Computed values

| Compound | Symmetry | Case | Method | Remark | Result |
|---|---|---|---|---|---|
| defective BaTiO3 in the perovskite structure with 1 O vacancy and 2 Ti-site Er per 8 f.u. | - | lowest-energy configuration found, zero stress, space group P1, pseudocubic axes a ≤ b ≤ c, single-domain response at 0 K and constant strain | r²SCAN+rVV10 with PBEsol's Born charges and ε∞ | this method missed its lab check | mean static permittivity 26.0; static permittivity along a 25.7; static permittivity along b 25.7; static permittivity along c 26.5 |
| adsorbed Nb5 cluster on otherwise adsorbate-free wurtzite ZnO(10-10) | - | lowest-energy 3D or upright configuration | r²SCAN+rVV10 | - | shortest Nb-Nb distance within the cluster 2.42 Å; shortest distance to a surface O atom 2.09 Å; net Bader charge on the cluster 1.81 e; net Hirshfeld spin moment on the cluster 0.1 μB; adhesion energy against the free cluster frozen in this shape (positive if bound) 8.35 eV |
| OH-terminated m-ZrO2(-111) (4.5 bridging OH nm⁻²) | - | C atom (in C11H19O2; bonded to H and 2 C) of reacted 2,2,6,6-tetramethyl-3,5-heptanedione (enol) (split into C11H19O2 (on Zr) and H (on O)), areal coverage of 0.56 per square nanometer | HSE06 ΔSCF on r²SCAN+rVV10 geometries | not checked against measurements; other products may be lower | core-level C 1s binding-energy shift (relative to C bonded to H and 2 C in gaseous Hthd) -0.80 eV |
| α-Al2O3 | R-3c | Ge on Al's site next to Y on Al's site, in its lowest form at each charge | DD-r²SCAN | its two charges lie on unlike sites or axes; not checked against measurements | transition level above valence band (+1/-1) 7.09 eV; pressure coefficient of the transition level's height above the valence band (+1/-1) 33 meV/GPa; pressure coefficient of the transition level's depth below the conduction band (+1/-1) 18 meV/GPa |
| c-In2O3 | - | Tc(In), In site with 6 O ligands, mean bond length 2.19 Å, net spin moment 1 μB when the charge is +3 and 2 μB when it is +2 | HISS | the host also self-traps holes; such values missed their lab check | vertical photoionization energy (hole release from charge +3) 2.14 eV |
| diamond cubic Si | Fd-3m | B on Si's site next to N on Si's site, net spin 0 μB at charge 0 and 1 μB at charge -1 | r2SCAN meta-GGA | this method missed its lab check | transition level above valence band (0/-1) 0.66 eV; transition level below conduction band (0/-1) 0.11 eV |
| rearranged fluorinated m-HfO2(-111) with surface F, after HF adsorption to a coverage of 1.5 nm⁻² | - | removal of one surface atom as H2O(g), A = 1.31 nm² per surface cell | RPBE//r²SCAN+rVV10 | not checked against measurements; a rebuilt layer, which a real surface needn't reach; an upper bound | removal energy (at the easiest site found, with any ligands taken from the surface) 0.51 eV |
| Ge(111), with one H on each top Ge atom | - | etch step (*Ge)3GeBr + HBr(g) → (*Ge)2GeBr2 + *GeH (HBr breaking the Ge-Ge back bond), 1.25 nm² cell | RPBE//r²SCAN+rVV10 | not checked against measurements | adsorption energy before reaction (negative if bound) 0.01 eV; reaction energy (from the separated reactants to the product) 1.07 eV |
| TiSi2 | Cmcm | Ir on Ti's site | r2SCAN meta-GGA | not checked against measurements | solution energy (against bulk Ir and bulk Ti) 2.45 eV |
| adsorbate-free TiN(100) | - | ordered monolayer of the alkyne C8H6 (R-C≡CH → RCC* + ½ H2, R = phenyl) | BEEF-vdW on rev-vdW-DF2 geometries | this kind of calculation missed its lab check | packing density with the lowest energy per molecule (out of 3.2, 3.74 and 4.48) 4.48 molecules/nm² |
| ZB GaAs | - | Ta(i), charge +1, spin 1, about C3v symmetry, nucleus: As with 4 Ga at 2.47 to 2.55 Å and 1 Ta at 2.83 Å, 2.83 Å from the atom with the most spin, mean of 3 alike | DD-PBE0 on HSE06 geometries | the isotropic part lacks core polarization | isotropic ⁷⁵As hyperfine coupling a -3.19 MHz; axial ⁷⁵As hyperfine coupling b (A∥ = a + 2b) 16.3 MHz |
| Cu | Fm-3m | free-standing 1.07 nm thick (100) film, 6 atomic layers, with 7.8 N atoms/nm² adsorbed in an ordered layer on the top face, 300 K, current along [011] | PBEsol on rescaled r²SCAN geometries | not checked against measurements | ballistic conductance per width (Fermi level shifted by -0.2 eV) 9.46 G₀/nm; ballistic conductance per width (Fermi level shifted by -0.1 eV) 8.79 G₀/nm; ballistic conductance per width (Fermi level shifted by +0.1 eV) 10.1 G₀/nm; ballistic conductance per width (Fermi level shifted by +0.2 eV) 10.8 G₀/nm |